Simulation summary

formula; space group; case; method; average volume per atom [A^3/atom]
SrCl₄; P1̄, no. 2; -; r2SCAN+D3(BJ)-ATM; 28.5
Cd2SSe; I41/amd; -1.5% biaxial strain in the (001) plane; DFT-PBEsol; 20.6
ordered Ba₀.₇₅Ca₀.₂₅Se; Pm3̄m, no. 221; -; OFR2; 33.1
CaHgF₄; P4/mmm, no. 123; -; PET-MAD-S 1.6 (machine-learned potential); 13.9
Cu₄Si; I4/m, no. 87; uniaxial [001] strain of +1.5%; DFT-r2SCAN; 11.6
SrGeNb2O8; C2/m; -2% biaxial strain in the (001) plane; DFT-HSE06; 14.9
MgHfAg₄; Cmmm, no. 65; 1.5 GPa; DFT-HSE06; 18.0
MgCd₂SeSTe; Cm, no. 8; +2% isotropic strain within the (001) plane; DFT-r2SCAN; 29.2
Bi₂As₂STe₅; R3m, no. 160; -; DFT (LDA); 28.3
Ti₃Pt₃Ge₂C; I4̄m2, no. 119; -; DFT-r2SCAN; 16.5
Ag₂ZnPbO₄; I4̄, no. 82; -; DFT-HSE06; 15.8
L12-ordered NiPt₃; -; -; DFT-PBEsol; 14.0
MgPb3SnSe5; R3m; -; DFT-PBEsol; 26.4
VPd₂Ag; P4/mmm, no. 123; -; DFT-r2SCAN; 15.0
Cu₂SbTe; P6̄m2, no. 187; -; DFT-PBEsol; 19.3
chalcopyrite ZnSiN₂; -; -1.2% isotropic strain within the (001) plane; DFT-r2SCAN; 10.1